When In2Se3 (space group Cc) (at 600 K) is calculated with r2SCAN+rVV10, the size of cubic forces relative to harmonic forces in per cent for classical thermal motion is 27, the 100 × τ$_{4ph}$⁻¹/τ$_{total}$⁻¹ for heat-carrying modes is 25 and the off-diagonal contribution to lattice thermal conductivity in percent is 13.
When barium aluminum tantalate (space group Fm$\bar{3}$m) (600 K) is calculated with r²SCAN, the size of cubic forces relative to harmonic forces in per cent for classical thermal motion is 18, the 100 × τ$_{4ph}$⁻¹/τ$_{total}$⁻¹ for heat-carrying modes is 8 and the off-diagonal contribution to lattice thermal conductivity in percent is 13.
When YMoN$_3$ (space group Ama2) (300 K) is calculated with r²SCAN, the size of cubic forces relative to harmonic forces in per cent for classical thermal motion is 13, the 100 × τ$_{4ph}$⁻¹/τ$_{total}$⁻¹ for heat-carrying modes is 5 and the off-diagonal contribution to lattice thermal conductivity in percent is 5.
We ran r2SCAN+U on BaVSi$_2$O$_7$ (space group Cmcm) (300 K) and found that its size of cubic forces relative to harmonic forces in per cent for classical thermal motion is 14, its 100 × τ$_{4ph}$⁻¹/τ$_{total}$⁻¹ for heat-carrying modes is 11 and its off-diagonal contribution to lattice thermal conductivity in percent is 6.
We ran r²SCAN on Cu$_2$InGaO$_4$ (space group P$\bar{3}$m1) (600 K) and found that its size of cubic forces relative to harmonic forces in per cent for classical thermal motion is 26, its 100 × τ$_{4ph}$⁻¹/τ$_{total}$⁻¹ for heat-carrying modes is 17 and its off-diagonal contribution to lattice thermal conductivity in percent is 6.
We ran r²SCAN on AgAuS$_4$ (space group P2/c) (600 K) and found that its size of cubic forces relative to harmonic forces in per cent for classical thermal motion is 26, its 100 × τ$_{4ph}$⁻¹/τ$_{total}$⁻¹ for heat-carrying modes is 25 and its off-diagonal contribution to lattice thermal conductivity in percent is 16.
We ran r²SCAN on BaCrS$_2$ (space group P4/nmm) (300 K) and found that its size of cubic forces relative to harmonic forces in per cent for classical thermal motion is 22, its 100 × τ$_{4ph}$⁻¹/τ$_{total}$⁻¹ for heat-carrying modes is 13 and its off-diagonal contribution to lattice thermal conductivity in percent is 4.
We ran r²SCAN on GaNbO4 (space group P2/c) (at 300 K) and found that its size of cubic forces relative to harmonic forces in per cent for classical thermal motion is 13, its 100 × τ$_{4ph}$⁻¹/τ$_{total}$⁻¹ for heat-carrying modes is 4 and its off-diagonal contribution to lattice thermal conductivity in percent is 8.
We ran r2SCAN+rVV10 on Y$_2$MgTe$_4$ (space group C2/m) (600 K) and found that its size of cubic forces relative to harmonic forces in per cent for classical thermal motion is 29, its 100 × τ$_{4ph}$⁻¹/τ$_{total}$⁻¹ for heat-carrying modes is 11 and its off-diagonal contribution to lattice thermal conductivity in percent is 12.
When α-Zr2O(PO4)2 (space group C2/m) (at 600 K) is calculated with r²SCAN, the size of cubic forces relative to harmonic forces in per cent for classical thermal motion is 18, the 100 × τ$_{4ph}$⁻¹/τ$_{total}$⁻¹ for heat-carrying modes is 28 and the off-diagonal contribution to lattice thermal conductivity in percent is 26.
We ran r²SCAN on ZnAlPSe (space group R3m) (300 K) and found that its size of cubic forces relative to harmonic forces in per cent for classical thermal motion is 18, its 100 × τ$_{4ph}$⁻¹/τ$_{total}$⁻¹ for heat-carrying modes is 12 and its off-diagonal contribution to lattice thermal conductivity in percent is 0.00.
We ran r²SCAN on K2ThTeO6 (space group Fm-3m) (at 600 K) and found that its size of cubic forces relative to harmonic forces in per cent for classical thermal motion is 20, its 100 × τ$_{4ph}$⁻¹/τ$_{total}$⁻¹ for heat-carrying modes is 27 and its off-diagonal contribution to lattice thermal conductivity in percent is 15.
When ZnGaPS (space group R3m) (600 K) is calculated with r²SCAN, the size of cubic forces relative to harmonic forces in per cent for classical thermal motion is 24, the 100 × τ$_{4ph}$⁻¹/τ$_{total}$⁻¹ for heat-carrying modes is 19 and the off-diagonal contribution to lattice thermal conductivity in percent is 1.
We ran r²SCAN on Ba3ZrIr2O9 (space group P63/mmc) (at 600 K) and found that its size of cubic forces relative to harmonic forces in per cent for classical thermal motion is 22, its 100 × τ$_{4ph}$⁻¹/τ$_{total}$⁻¹ for heat-carrying modes is 12 and its off-diagonal contribution to lattice thermal conductivity in percent is 19.
When yttrium oxide fluoride (space group P2$_1$/c) (600 K) is calculated with r²SCAN, the size of cubic forces relative to harmonic forces in per cent for classical thermal motion is 20, the 100 × τ$_{4ph}$⁻¹/τ$_{total}$⁻¹ for heat-carrying modes is 19 and the off-diagonal contribution to lattice thermal conductivity in percent is 15.
We ran r2SCAN+U on MgNiSi$_2$O$_6$ (space group C2/c) (300 K) and found that its size of cubic forces relative to harmonic forces in per cent for classical thermal motion is 13, its 100 × τ$_{4ph}$⁻¹/τ$_{total}$⁻¹ for heat-carrying modes is 5 and its off-diagonal contribution to lattice thermal conductivity in percent is 4.